According to DFT-LDA, perovskite BaZrO3:Al,Ta (1 Al_Zr + 1 Ta_Zr per 8 f.u.) (lowest arrangement found, stress-free, space group P4/m, pseudocubic axes a ≤ b ≤ c, single domain at 0 K and fixed strain) (remark: the same calculation in r2SCAN+rVV10 missed its lab check; its symmetry isn't settled) has an average total (electronic + ionic) dielectric constant of 57.6, a static κ along the a axis of 57.5, a static dielectric constant along b of 57.5 and a static εr along c of 57.8.